First-principles data

r2SCAN run on intermetallic Ba₈NiAu₂Zn (P2/m) finished: nearest-neighbour bond length d(Ba–Ni) = 3.08 angstrom, nearest-neighbour bond length d(Ba–Au) = 3.28 angstrom, nearest-neighbour bond length d(Ba–Zn) = 3.36 angstrom